Computed values

Calculations on ZnMo3O7 (R3) with r2SCANh yield an E_form of -1.95 eV/atom.
With HSE06+D3, we obtain for triclinic AlSiS₃ (P1̄) an E_form of -0.84 eV/atom.